Computed values

Cr2SiO5 (space group I41/amd) / DFT-r2SCAN / V/N: 10.8 Å³ per atom
AgGa2Si2AsP4 (space group P1) / DFT-r2SCAN / V/N: 20.2 Å³ per atom